Formula & Symmetry & Case & Method & Result \\
\hline
trigonal Zn$_2$MgO$_3$ & #156 & (0001)-plane biaxial strain: -1% & CHGNet 0.3.0 (machine-learned potential) & lowest optical phonon at the zone centre (negative if imaginary) 48.32 cm⁻¹ \\
B2 MgAu & Pm-3m & +3% biaxial strain in the (111) plane, other dimensions held & EAM (force field) & lowest optical phonon at the zone centre (negative if imaginary) 214.7 cm⁻¹ \\
rhombohedral ordered InTe$_{0.5}$Se$_{0.5}$ & #160 & - & revPBE+D3(BJ) & lowest optical phonon at the zone centre (negative if imaginary) 35.96 cm⁻¹ \\
SnGeSi6 & R3m & at 2 GPa & GFN1-xTB (tight binding) & lowest optical phonon at the zone centre (negative if imaginary) 50.58 cm⁻¹ \\
hexagonal ordered W$_{0.5}$Mo$_{0.5}$Se$_2$ & #187 & (0001)-plane biaxial strain: +0.75% & PBE+D3(BJ) & lowest optical phonon at the zone centre (negative if imaginary) 28.35 cm⁻¹ \\
CaF2-type NiSi$_2$ & - & uniaxial strain ∥ [110]: -1.5% & GFN1-xTB (tight binding) & lowest optical phonon at the zone centre (negative if imaginary) 137.3 cm⁻¹ \\
antifluorite Mg$_2$Si & - & - & vdW-DF2 & lowest optical phonon at the zone centre (negative if imaginary) 258.9 cm⁻¹ \\
tetragonal Na$_2$Mg$_3$P$_2$S & #123 & (001)-plane biaxial strain: -2.4% & GGA-PBEsol & lowest optical phonon at the zone centre (negative if imaginary) 91.87 cm⁻¹ \\
GeSiO4 & F-43m & - & rigid-ion Morse (force field) & lowest optical phonon at the zone centre (negative if imaginary) 75.07 cm⁻¹ \\
CoVSe4 & Cmmm & - & PW91 & lowest optical phonon at the zone centre (negative if imaginary) -46.58 cm⁻¹ \\
orthorhombic Cu$_2$YKO$_4$ & #38 & - & SevenNet-0 (machine-learned potential) & lowest optical phonon at the zone centre (negative if imaginary) -148.3 cm⁻¹ \\
hexagonal Mg$_4$PBr$_5$ & #189 & in the Mg$_4$PCl$_5$ lattice & GGA-PBE & lowest optical phonon at the zone centre (negative if imaginary) 35.31 cm⁻¹ \\
Pt2AgCu5 & Cmmm & - & SevenNet-l3i5 (machine-learned potential) & lowest optical phonon at the zone centre (negative if imaginary) 68.20 cm⁻¹ \\
cubic GeTiO$_3$ & - & - & GGA-PBEsol & lowest optical phonon at the zone centre (negative if imaginary) -243.4 cm⁻¹; mean electronic relative permittivity 9.740; long-wavelength refractive index (mean over directions) 3.121; birefringence (extraordinary less ordinary index) 0.000 \\
cubic Laves phase LaAl2 & Fd-3m & - & PET-OMAD-S (machine-learned potential) & lowest optical phonon at the zone centre (negative if imaginary) 83.21 cm⁻¹ \\
1T-SnSe$_2$ & - & shear strain of +3% between the [1$\bar{1}$00] and [11$\bar{2}$0] directions & PBE+D3 & lowest optical phonon at the zone centre (negative if imaginary) 118.1 cm⁻¹ \\